Simulation summary

## cubic Cd2AgSc (Fm-3m, no. 225), at the lattice parameters of ScAgZn2
HSE03 results
density of states within about 0.2 eV of the Fermi level: 0.318 states/eV per atom
mean Fermi velocity: 6.927 10⁵ m/s

## LaRh2Zn3 (P6/mmm), -1% uniaxial strain along [1-100]
HSE06 results
density of states within about 0.2 eV of the Fermi level: 0.515 states/eV per atom
energy relative to the unstrained cell: 0.353 meV/atom
uniaxial stress, positive in tension: -0.643 GPa

## cubic Cu5Nb (F-43m, no. 216), at a pressure of 6 GPa
PBEsol results
density of states within about 0.2 eV of the Fermi level: 0.458 states/eV per atom

## trigonal Cu2LaP2 (P-3m1, no. 164)
HSE06 results
density of states within about 0.2 eV of the Fermi level: 0.468 states/eV per atom

## MoPt4 (I4/m)
PBEsol results
density of states within about 0.2 eV of the Fermi level: 0.905 states/eV per atom
shear modulus (Hill average): 127.7 GPa
Young's modulus (Hill average): 335.2 GPa
elastic constant C11: 447.9 GPa
elastic constant C12: 209.9 GPa
elastic constant C13: 234.0 GPa

## cubic ZrSc3 (Pm-3m, no. 221)
PBEsol results
density of states within about 0.2 eV of the Fermi level: 1.489 states/eV per atom
Drude plasma energy (mean over directions): 2.975 eV
resistivity times mean free path, ρλ (mean over directions): 13.43 10⁻¹⁶ Ω m²

## rhombohedral TaHf3N3 (R3m, no. 160)
OFR2 results
density of states within about 0.2 eV of the Fermi level: 0.434 states/eV per atom

## tetragonal Al3Mn4Si (P4/mmm, no. 123)
PBEsol+SOC results
density of states within about 0.2 eV of the Fermi level: 0.826 states/eV per atom
largest spin moment on one atom: 1.915 μB
largest orbital moment on one atom, in size: 0.044 μB

## hexagonal Hf2OS (P63/mmc, no. 194), at the lattice parameters of Hf2CS
WC results
density of states within about 0.2 eV of the Fermi level: 0.797 states/eV per atom

## tetragonal GaCu2Si (P4/mmm, no. 123), at the lattice parameters of Ni2GaSi
WC results
density of states within about 0.2 eV of the Fermi level: 0.362 states/eV per atom

## BaCuSn (P4/nmm), on the lattice of CaCuSn
HISS+SOC results
remark: doubtful
density of states within about 0.2 eV of the Fermi level: 0.459 states/eV per atom

## TiMo3N4 (P-6m2)
PBEsol results
density of states within about 0.2 eV of the Fermi level: 0.446 states/eV per atom
shear modulus (Hill average): 229.0 GPa
Young's modulus (Hill average): 564.7 GPa
elastic constant C11: 611.8 GPa
elastic constant C12: 194.2 GPa
elastic constant C13: 206.7 GPa

## orthorhombic barium monosilicide (Imma, no. 74), at the lattice parameters of BaAl
PBEsol results
density of states within about 0.2 eV of the Fermi level: 0.393 states/eV per atom
mean Fermi velocity: 4.391 10⁵ m/s
Drude plasma energy (mean over directions): 2.629 eV
resistivity times mean free path, ρλ (mean over directions): 36.94 10⁻¹⁶ Ω m²

## hexagonal Pd2Ba (P6/mmm, no. 191)
HSE06 results
density of states within about 0.2 eV of the Fermi level: 0.198 states/eV per atom
mean Fermi velocity: 5.824 10⁵ m/s
shear modulus (Hill average): 17.17 GPa
Young's modulus (Hill average): 46.52 GPa
elastic constant C11: 95.98 GPa
elastic constant C12: 64.68 GPa

## rhombohedral GaZnCuBa (R3m, no. 160)
PBEsol results
density of states within about 0.2 eV of the Fermi level: 0.616 states/eV per atom
mean Fermi velocity: 4.442 10⁵ m/s
shear modulus (Hill average): 23.06 GPa
Young's modulus (Hill average): 60.01 GPa
elastic constant C11: 116.0 GPa
elastic constant C12: 40.82 GPa

## Y2IrAuC (P4/mmm)
LDA results
density of states within about 0.2 eV of the Fermi level: 0.316 states/eV per atom

## cubic InNi4Zr (F-43m, no. 216)
HSE06 results
density of states within about 0.2 eV of the Fermi level: 0.561 states/eV per atom

## orthorhombic InLa2Si2 (Immm, no. 71)
r2SCAN results
density of states within about 0.2 eV of the Fermi level: 0.573 states/eV per atom
Drude plasma energy (mean over directions): 3.396 eV
resistivity times mean free path, ρλ (mean over directions): 21.38 10⁻¹⁶ Ω m²

## hexagonal TiBe5 (P6/mmm, no. 191)
HISS results
density of states within about 0.2 eV of the Fermi level: 0.217 states/eV per atom
shear modulus (Hill average): 142.4 GPa
Young's modulus (Hill average): 316.8 GPa
elastic constant C11: 294.6 GPa
elastic constant C12: 78.49 GPa
elastic constant C13: 40.42 GPa

## monoclinic MoVSi3Ge (Cm, no. 8), (100)-plane biaxial strain: +4.5%, cell clamped out of plane
optB88-vdW results
density of states within about 0.2 eV of the Fermi level: 0.402 states/eV per atom

## hexagonal NiHfC (P-62m, no. 189)
LDA results
remark: doubtful: the average over energy may be far from the value at the Fermi level itself, and can even change the other way
density of states within about 0.2 eV of the Fermi level: 0.300 states/eV per atom

## B19 PtMo
r2SCAN results
density of states within about 0.2 eV of the Fermi level: 0.660 states/eV per atom
mean Fermi velocity: 4.002 10⁵ m/s

## cubic AgCa3Sr (Pm-3m, no. 221)
HSE06 results
remark: doubtful
density of states within about 0.2 eV of the Fermi level: 1.239 states/eV per atom

## rhombohedral Ir4Fe (R-3m, no. 166)
HSE06 results
density of states within about 0.2 eV of the Fermi level: 0.620 states/eV per atom
spin polarisation near the Fermi level: -4.49 %
largest spin moment on one atom: 3.449 μB